Simulation summary

compound	space group	case	functional	remark	E_form [eV]
YAgPd6O8	Pm-3, no. 200	Va_Pd^0 center, supercell size: 32 atoms, reference: pure elements	vdW-DF-cx	doubtful: it includes the strain energy of another functional's geometry	1.6
PdAu4In	C2/m, no. 12	Va_Pd^0 center, supercell size: 36 atoms, reference: pure elements	PET-OMAD-S (machine-learned potential)	-	0.9
dipotassium hexafluoronickelate	Fm-3m, no. 225	Va_F^0 center, supercell size: 36 atoms, reference: pure elements	LDA	doubtful: it includes the strain energy of another functional's geometry	2.6
ZrGe2Si3N8	Cc, no. 9	Si_Ge^0 center (site 2 of 2), supercell size: 28 atoms, reference: pure elements	PBEsol	-	-2.5
GaAl2N2P	P1	neutral Al vacancy (site 2 of 4), 24-atom cell, from the pure elements	r2SCAN+rVV10	doubtful: it includes the strain energy of another functional's geometry	3.8
Ti2Si3	P6_3/mmc, no. 194	Va_Si^0 center (7-fold site), 40-atom supercell, Si-rich conditions	HSE06	doubtful: it includes the strain energy of another functional's geometry	2.3
WPt3	Pmmn	neutral W vacancy, 32-atom cell, W-rich	HSE06	doubtful: it includes the strain energy of another functional's geometry	2.1
YAgSeTe	Cmm2, no. 35	Va_Ag^0 center, supercell size: 32 atoms, reference: pure elements	optB88-vdW	doubtful: it includes the strain energy of another functional's geometry	0.6
ordered TiPtGe0.25Si0.75	I-42m, no. 121	Pt_Ti^0 center (site 2 of 2), supercell size: 24 atoms, reference: pure elements	GAM	-	3.1
ScOsGe	P-62m, no. 189	Os_Ge^0 center (next to 6 Os and 3 Sc), supercell size: 27 atoms, reference: pure elements	PBEsol	-	2.6
Pt3S2Se2Te2	P3m1, no. 156	Pt_Te^0 center (site 2 of 2), supercell size: 36 atoms, reference: pure elements	r2SCAN+rVV10	-	1.1
HfWZn4	F-43m	neutral W vacancy, 24-atom cell, from the pure elements	WC	doubtful: it includes the strain energy of another functional's geometry	1.9
TaSiC2	P-4m2, no. 115	C_Si^0 center, supercell size: 32 atoms, reference: pure elements	r2SCAN-L	doubtful: it includes the strain energy of another functional's geometry	4.3
YNi2Zn3	P6/mmm, no. 191	Va_Y^0 center, supercell size: 36 atoms, reference: pure elements	r2SCAN+rVV10	-	4.4
In3Al3P2Sb4	P1	neutral Al-on-In antisite (next to 4 Sb), 24-atom cell, from the pure elements	PET-OMat-S (machine-learned potential)	-	-0.3
Sn3PtS6Te2	Cm	neutral S vacancy (site 1 of 4), 24-atom cell, from the pure elements	BEEF-vdW	-	1.5